Simulation summary

Calculations on ZnEt2 adsorbed on bare Ge(111), with adatoms and rest atoms (2×2) (non-dissociative adsorption, θ = 0.60 nm⁻²) with r2SCAN+rVV10 (remark: at best metastable, as a reacted form is lower in r2SCAN+rVV10) yield a shortest bond from adsorbate Zn to surface Ge of 2.87 Å and a largest change in Zn-C bond length on adsorption of 0.024 Å.
Calculations on the reconstructed clean β-Si3N4(0001) surface after adsorption of 12.0 H/nm² (1.50 nm² slab cell) with r2SCAN+rVV10 (remark: a rebuilt layer, which a real surface needn't reach; from a provisional projection) yield a mean ICOHP of the intact back bonds to N before the modification (surface Si bonded to 1 H of the added atoms) of -8.46 eV and a mean ICOHP of the intact back bonds to N after the modification (surface Si bonded to 1 H of the added atoms) of -7.90 eV.